Compound; Symmetry; System; Theory; Remark; Result
hafnium disulphide; P-3m1, no. 164; 1T, (0001)[1-100] shear deformation, relaxed-stress conditions for all other components; optB88-vdW; "the same calculation in r2SCAN+rVV10 missed its lab check; the indices depend on the axes' setting, which may be turned 180° about c from the usual one"; ideal shear strength (first peak of the true stress) 0.44 GPa
InGaZnO4; P2/m; Re on Ga's site, Ga and Zn ordered in rows, charge +2, spin 1, about Cs symmetry, nucleus: In with 6 O at 2.13 to 2.25 Å, 3.69 Å from the atom with the most spin, mean of 2 alike; HSE; -; "net spin on the atom (in its Voronoi cell) 0.005 electrons; net s spin on the atom (in its PAW sphere) 0.002 electrons; net p spin on the atom (in its PAW sphere) 0.003 electrons; net d spin on the atom (in its PAW sphere) 0.001 electrons"